DFT results

| Formula | Case | Method | Remark | Result |
|---|---|---|---|---|
| RuCpEt(CO)2 adsorbed on β-Si3N4(0001) with 6.0 F and 6.0 NH per nm² | undissociated, 0.67 molecules/nm² | r²SCAN+rVV10 | - | minimum nonbonded C(ads)···H(surf) distance 2.47 Å; largest Ru-C bond length change upon adsorption 0.015 Å |
| the reaction SiN(CH3)2* → N(CH3)2* + Si* on Co/Si-terminated CoSi(100) | - | harmonic transition-state theory on RPBE//rev-vdW-DF2 | no saddle was found on the path | log10 kf(200 °C) in s⁻¹ 11.6; log10 kf(300 °C) in s⁻¹ 12.1; log10 kf(400 °C) in s⁻¹ 12.5; log10 kb (s⁻¹ per site, unit coverages) at 300 °C 9.9 |
| gaseous HfF4(AsH3)⁻ | doublet, anion of: (arsine)tetrafluorohafnium | ωB97X-D3(BJ) | - | center-to-ligand d_min(Hf–F) 1.961 Å; longest Hf–F distance from the central atom to a ligand 1.982 Å; Hf–As interatomic distance 2.789 Å; narrowest As–Hf–F angle 82 °; largest As–Hf–F bond angle 140 °; smallest fluorine–hafnium–fluorine angle 94 ° |
| IrAl(110) surface reaction AlH(N(CH3)3) → Al(N(CH3)3) + H (Al/Ir termination, all species adsorbed) | - | harmonic transition-state theory on rev-vdW-DF2 | this method missed its lab check on barriers | log10 kb (s⁻¹ per site, unit coverages) at 300 °C 9.6 |